First-principles data

With r2SCAN, we obtain for La$_{5}$In$_{4}$Sn in P4/mmm, No. 123 a principal EFG component V$_{zz}$ at the Sn site of 13.7 ×10²¹ V/m² and an asymmetry parameter η of the Sn EFG tensor of 0.00.